Computed values

[r2SCAN+rVV10 shifted to the HSE06 gap] C16H10F2N2 (P21/c, monoclinic): onset of direct absorption at 1 per μm = 3.66 eV, computed onset above band gap = 0.39 eV, onset of direct absorption at 10 per μm = 3.66 eV, direct absorption at 589 nm = 0.00 per μm, efficiency of an ideal solar cell 0.5 μm thick by direct absorption = 0.6 %
[DFT-r2SCAN] Ni12CrGe3 (P4/mmm, tetragonal) (remark: metallic, and in good metals electrons carry most of the heat): bulk over shear modulus = 2.26, longitudinal sound speed = 6.04 km/s, transverse sound speed = 3.19 km/s, mean sound speed = 3.56 km/s, Debye temperature = 477 K, minimum lattice thermal conductivity = 1.4 W/(m K)
[r2SCAN+rVV10] Cs5AgSb2 (R-3m): nearest neighbours (Ag–Sb) = 2.66 Å, nearest neighbours (Cs–Sb) = 3.80 Å, nearest neighbours (Cs–Ag) = 3.81 Å, nearest neighbours (Cs–Cs) = 4.00 Å
[r2SCAN shifted to the HSE06 gap+SOC] Fr2UO2S2 (C2/m): refractive index at long wavelengths = 2.07, electronic permittivity = 4.28, refractive index at 589 nm = 2.22, birefringence at long wavelengths = 0.269, birefringence at 589 nm = 0.478, onset of direct absorption at 1 per μm = 2.50 eV